Computed values

According to LAK, TiTaSi₄ (F222) has a density of states within about 0.2 eV of the Fermi level of 0.241 states/eV per atom.